Computed values

Task: estimate the WC result for Bi5Cd [P-62m] (at a pressure of 6 GPa) (remark: doubtful).
Answer: density of states within about 0.2 eV of the Fermi level 0.546 states/eV per atom

Task: estimate the r2SCAN result for C15 HfZn2 [Fd-3m].
Answer: density of states within about 0.2 eV of the Fermi level 1.036 states/eV per atom, shear modulus (Hill average) 68.16 GPa, Young's modulus (Hill average) 172.5 GPa, elastic constant C11 212.7 GPa, elastic constant C12 77.31 GPa and elastic constant C44 68.47 GPa

Task: estimate the PBEsol+D3 result for AlMg2Sr [P4/mmm].
Answer: density of states within about 0.2 eV of the Fermi level 0.633 states/eV per atom

Task: estimate the PBEsol result for Ni3Fe [Pm-3m] (in the FePd3 lattice).
Answer: density of states within about 0.2 eV of the Fermi level 0.938 states/eV per atom, mean Fermi velocity 2.646 10⁵ m/s, spin polarisation near the Fermi level -61.77 % and largest spin moment on one atom 3.205 μB
Experiment gives unstrained Ni3Fe (Cu3Au type, Pm-3m) an ordered moment of 2.97 μB (for Fe, ordered, neutron diffraction).